| formula | space group | method | result |
|---|---|---|---|
| ScSeO3Br | Pnma | DFT-r2SCAN | m*_DOS (electrons) 10 m0; electron effective density of states (Nc) at 300 K 8.5e+20 cm⁻³; ΔE to next CB 0.00 eV; effective hole mass 4.3 m0; density-of-states mass m_d* for holes 9.5 m0; effective density of states for holes at T = 300 K 7.3e+20 cm⁻³ |
| C9H8INO2S | P-1 | r2SCAN+rVV10 | m*_DOS (electrons) 5.0 m0; electron effective density of states (Nc) at 300 K 2.8e+20 cm⁻³; ΔE to next CB 0.02 eV; effective hole mass 15 m0; density-of-states mass m_d* for holes 8.0 m0; effective density of states for holes at T = 300 K 5.7e+20 cm⁻³ |
| NaSbTeO6 | P-31c | DFT-r2SCAN | m*_DOS (electrons) 0.47 m0; electron effective density of states (Nc) at 300 K 8e+18 cm⁻³; ΔE to next CB 0.62 eV; effective hole mass 5.5 m0; density-of-states mass m_d* for holes 8.1 m0; effective density of states for holes at T = 300 K 5.8e+20 cm⁻³ |
| KMoO6I | P2_1/c | DFT-r2SCAN | m*_DOS (electrons) 11 m0; electron effective density of states (Nc) at 300 K 8.6e+20 cm⁻³; ΔE to next CB 0.00 eV; effective hole mass 6.9 m0; density-of-states mass m_d* for holes 5.3 m0; effective density of states for holes at T = 300 K 3e+20 cm⁻³ |
| AlMnCoO4 | P4_122 | r2SCAN+U | m*_DOS (electrons) 4.3 m0; electron effective density of states (Nc) at 300 K 2.2e+20 cm⁻³; ΔE to next CB (same spin) 0.00 eV; effective hole mass 7.2 m0; density-of-states mass m_d* for holes 6.4 m0; effective density of states for holes at T = 300 K 4.1e+20 cm⁻³ |
| AgBa2TeO6 | I4/m | DFT-r2SCAN | m*_DOS (electrons) 5.9 m0; electron effective density of states (Nc) at 300 K 3.6e+20 cm⁻³; ΔE to next CB (same spin) 2.86 eV; effective hole mass 3.3 m0; density-of-states mass m_d* for holes 6.9 m0; effective density of states for holes at T = 300 K 4.5e+20 cm⁻³ |
| V4CaO8 | C2/m | r2SCAN+U | m*_DOS (electrons) 5.3 m0; electron effective density of states (Nc) at 300 K 3.1e+20 cm⁻³; ΔE to next CB (same spin) 0.16 eV; separation between the spin-up and spin-down conduction band minima 0.73 eV; effective hole mass 2.2 m0; density-of-states mass m_d* for holes 2.0 m0 |
| ScHoO2Se | P2_1/m | DFT-r2SCAN | m*_DOS (electrons) 1.3 m0; electron effective density of states (Nc) at 300 K 3.8e+19 cm⁻³; ΔE to next CB 0.00 eV; effective hole mass 0.76 m0; density-of-states mass m_d* for holes 2.0 m0; effective density of states for holes at T = 300 K 7e+19 cm⁻³ |
| 6H-cadmium iodide | P3m1 | r2SCAN+rVV10 | m*_DOS (electrons) 1.3 m0; electron effective density of states (Nc) at 300 K 3.7e+19 cm⁻³; ΔE to next CB 0.06 eV; effective hole mass 1.4 m0; density-of-states mass m_d* for holes 5.2 m0; effective density of states for holes at T = 300 K 3e+20 cm⁻³ |
| vanadium oxydifluoride | C2 | r2SCAN+U | m*_DOS (electrons) 2.8 m0; electron effective density of states (Nc) at 300 K 1.2e+20 cm⁻³; ΔE to next CB (same spin) 0.57 eV; separation between the spin-up and spin-down conduction band minima 0.77 eV; effective hole mass 19 m0; density-of-states mass m_d* for holes 13 m0 |
| K2Ca2US6 | C2/m | r2SCAN+rVV10 | m*_DOS (electrons) 33 m0; electron effective density of states (Nc) at 300 K 4.7e+21 cm⁻³; ΔE to next CB 0.30 eV; effective hole mass 2.7 m0; density-of-states mass m_d* for holes 3.4 m0; effective density of states for holes at T = 300 K 1.6e+20 cm⁻³ |
| C10H14Cl4CoN4 | C2/c | r2SCAN+rVV10 | m*_DOS (electrons) 10 m0; electron effective density of states (Nc) at 300 K 8.2e+20 cm⁻³; ΔE to next CB (same spin) 0.00 eV; separation between the spin-up and spin-down conduction band minima 0.30 eV; density-of-states mass m_d* for holes 18 m0; effective density of states for holes at T = 300 K 1.9e+21 cm⁻³ |
| TiZnY2O6 | P2_1/c | DFT-r2SCAN | m*_DOS (electrons) 2.1 m0; electron effective density of states (Nc) at 300 K 7.4e+19 cm⁻³; ΔE to next CB 0.09 eV; effective hole mass 3.2 m0; density-of-states mass m_d* for holes 10 m0; effective density of states for holes at T = 300 K 8e+20 cm⁻³ |
| C14H6N4O7 | P2_1 | r2SCAN+rVV10 | m*_DOS (electrons) 9.6 m0; electron effective density of states (Nc) at 300 K 7.5e+20 cm⁻³; ΔE to next CB 0.00 eV; effective hole mass 36 m0; density-of-states mass m_d* for holes 13 m0; effective density of states for holes at T = 300 K 1.2e+21 cm⁻³ |
| WMo2Te4Se2 | P3m1 | r2SCAN+rVV10 | m*_DOS (electrons) 1.5 m0; electron effective density of states (Nc) at 300 K 4.4e+19 cm⁻³; ΔE to next CB 0.92 eV; effective hole mass 0.84 m0; density-of-states mass m_d* for holes 1.5 m0; effective density of states for holes at T = 300 K 4.8e+19 cm⁻³ |
| IrCaSr3O6 | R-3c | DFT-r2SCAN | m*_DOS (electrons) 3.7 m0; electron effective density of states (Nc) at 300 K 1.8e+20 cm⁻³; ΔE to next CB (same spin) 0.00 eV; separation between the spin-up and spin-down conduction band minima 2.80 eV; effective hole mass 2.7 m0; density-of-states mass m_d* for holes 3.5 m0 |
| C9H12Cl2CuN4 | P-1 | r2SCAN+rVV10 | m*_DOS (electrons) 12 m0; electron effective density of states (Nc) at 300 K 1.1e+21 cm⁻³; ΔE to next CB (same spin) 0.01 eV; separation between the spin-up and spin-down conduction band minima 1.88 eV; effective hole mass 13 m0; density-of-states mass m_d* for holes 6.8 m0 |
| CdAgBr3 | P2_1/m | r2SCAN+rVV10 | m*_DOS (electrons) 0.26 m0; electron effective density of states (Nc) at 300 K 3.2e+18 cm⁻³; ΔE to next CB 1.22 eV; effective hole mass 4.2 m0; density-of-states mass m_d* for holes 5.9 m0; effective density of states for holes at T = 300 K 3.6e+20 cm⁻³ |
| Mg2O2F5 | Cmmm | DFT-r2SCAN | m*_DOS (electrons) 11 m0; electron effective density of states (Nc) at 300 K 9.6e+20 cm⁻³; separation between the spin-up and spin-down conduction band minima 0.71 eV; effective hole mass 12 m0; density-of-states mass m_d* for holes 14 m0; effective density of states for holes at T = 300 K 1.3e+21 cm⁻³ |
| Mg3Rb4H10 | I4/mmm | DFT-r2SCAN | m*_DOS (electrons) 1.2 m0; electron effective density of states (Nc) at 300 K 3.3e+19 cm⁻³; ΔE to next CB 0.89 eV; effective hole mass 1.3 m0; density-of-states mass m_d* for holes 2.8 m0; effective density of states for holes at T = 300 K 1.2e+20 cm⁻³ |
| FeBa3F9 | Pnma | r2SCAN+U | m*_DOS (electrons) 21 m0; electron effective density of states (Nc) at 300 K 2.4e+21 cm⁻³; ΔE to next CB (same spin) 0.00 eV; separation between the spin-up and spin-down conduction band minima 3.39 eV; effective hole mass 35 m0; density-of-states mass m_d* for holes 20 m0 |
| Ag2VO6As | P-1 | DFT-r2SCAN | m*_DOS (electrons) 6.9 m0; electron effective density of states (Nc) at 300 K 4.5e+20 cm⁻³; ΔE to next CB 0.18 eV; effective hole mass 5.2 m0; density-of-states mass m_d* for holes 8.3 m0; effective density of states for holes at T = 300 K 6e+20 cm⁻³ |
| Li2Y2US6 | C2/m | DFT-r2SCAN | m*_DOS (electrons) 10 m0; electron effective density of states (Nc) at 300 K 8.1e+20 cm⁻³; ΔE to next CB (same spin) 0.18 eV; effective hole mass 42 m0; density-of-states mass m_d* for holes 17 m0; effective density of states for holes at T = 300 K 1.7e+21 cm⁻³ |
| NH4RbBr2 | I4_1/amd | DFT-r2SCAN | m*_DOS (electrons) 0.39 m0; electron effective density of states (Nc) at 300 K 6.2e+18 cm⁻³; ΔE to next CB 1.70 eV; effective hole mass 3.6 m0; density-of-states mass m_d* for holes 7.1 m0; effective density of states for holes at T = 300 K 4.7e+20 cm⁻³ |
| Rb2NpO2Br4 | C2/m | r2SCAN+rVV10 | m*_DOS (electrons) 22 m0; electron effective density of states (Nc) at 300 K 2.6e+21 cm⁻³; ΔE to next CB (same spin) 0.00 eV; density-of-states mass m_d* for holes 27 m0; effective density of states for holes at T = 300 K 3.5e+21 cm⁻³; splitting between the top valence band and the next same-spin band 0.35 eV |
| PbRa2O4 | I4/mmm | DFT-r2SCAN | m*_DOS (electrons) 0.40 m0; electron effective density of states (Nc) at 300 K 6.3e+18 cm⁻³; ΔE to next CB 3.01 eV; effective hole mass 1.7 m0; density-of-states mass m_d* for holes 4.9 m0; effective density of states for holes at T = 300 K 2.8e+20 cm⁻³ |
| Zr4Sr4O11 | P1 | DFT-r2SCAN | m*_DOS (electrons) 1.8 m0; electron effective density of states (Nc) at 300 K 6.2e+19 cm⁻³; ΔE to next CB 0.07 eV; effective hole mass 1.0 m0; density-of-states mass m_d* for holes 3.3 m0; effective density of states for holes at T = 300 K 1.5e+20 cm⁻³ |
| C28H26Mn2N4O10 | P-1 | r2SCAN+rVV10 | m*_DOS (electrons) 3.1 m0; electron effective density of states (Nc) at 300 K 1.4e+20 cm⁻³; ΔE to next CB (same spin) 0.16 eV; separation between the spin-up and spin-down conduction band minima 0.13 eV; effective hole mass 37 m0; density-of-states mass m_d* for holes 8.5 m0 |
| CuYTe2 | Pnma | r2SCAN+rVV10 | m*_DOS (electrons) 2.1 m0; electron effective density of states (Nc) at 300 K 7.8e+19 cm⁻³; ΔE to next CB 0.00 eV; effective hole mass 0.44 m0; density-of-states mass m_d* for holes 0.48 m0; effective density of states for holes at T = 300 K 8.4e+18 cm⁻³ |
| CoLi2Cs2O4 | P-1 | r2SCAN+U | m*_DOS (electrons) 21 m0; electron effective density of states (Nc) at 300 K 2.5e+21 cm⁻³; ΔE to next CB (same spin) 0.04 eV; effective hole mass 13 m0; density-of-states mass m_d* for holes 12 m0; effective density of states for holes at T = 300 K 1.1e+21 cm⁻³ |
| TbPrH2I4 | P-6m2 | r2SCAN+rVV10 | m*_DOS (electrons) 4.2 m0; electron effective density of states (Nc) at 300 K 2.2e+20 cm⁻³; ΔE to next CB 0.34 eV; effective hole mass 1.7 m0; density-of-states mass m_d* for holes 2.4 m0; effective density of states for holes at T = 300 K 9.4e+19 cm⁻³ |
| Sr2PaS5H | Cmc2_1 | DFT-r2SCAN | m*_DOS (electrons) 18 m0; electron effective density of states (Nc) at 300 K 1.9e+21 cm⁻³; ΔE to next CB 0.00 eV; effective hole mass 2.9 m0; density-of-states mass m_d* for holes 3.0 m0; effective density of states for holes at T = 300 K 1.3e+20 cm⁻³ |